Computed values

HSE06 on r2SCAN geometries predicts that a Zn atom (bonded to 5 O at 1.95 to 2.31 Å) in InGaZnO$_{4}$ (amorphous, low density, 5.53 g/cm³) (defect-free, melt-quenched sample 2) (remark: such values missed their lab check; a learned potential made the glass) has a quadrupole coupling C_Q of ⁶⁷Zn of -23.6 MHz.
r2SCAN+rVV10 gives Mo_2 cluster on α-cristobalite SiO$_{2}$(101) with 4.9 single silanols per nm² (best structure from the search, no reaction with the substrate) (remark: this method missed its lab check; rests on an intact structure that is metastable against reacting with the surface) a binding energy per atom against isolated adatoms (positive if bound) of 1.42 eV, an energy to detach one atom as an isolated adatom of 2.84 eV, an energy per atom relative to the bulk metal of 4.19 eV and a binding energy per atom against free atoms (positive if bound) of 1.80 eV.